Simulation summary

With r2SCAN, we obtain for an O atom (bonded to 2 In and 1 Ga; 2.65 Å from the defect) at an O vacancy (charge +2; the missing O was bonded to 4 In; nearest metals In at 2.1 Å, In at 2.2 Å, In at 2.5 Å, In at 2.6 Å and Zn at 3.4 Å) in amorphous In-Ga-Zn-O (In:Ga:Zn = 10:1:1) (remark: not checked against measurements; a learned potential made the glass; without the cell's charged background, about 0.2 eV higher per unit of positive charge; with the core hole its sign may differ) an initial-state O 1s binding-energy shift (relative to its element's mean in the defect-free film) of 0.42 eV and an initial-state O 1s binding-energy shift (relative to the same atom without the defect) of 0.34 eV.
Calculations on the band of the C-H stretch of CH3 bonded to N (the higher in wavenumber of 2 such; 2 modes per cell) at the reacting site before the step NMe2* → NMe* + CH3* (earlier: NMe2 is adsorbed alone) on pristine Mo(110) slab (1.1 nm² cell) with PBEsol (remark: such values missed their lab check in r2SCAN+rVV10) yield a harmonic wavenumber (intensity-weighted mean) of 2909 cm-1.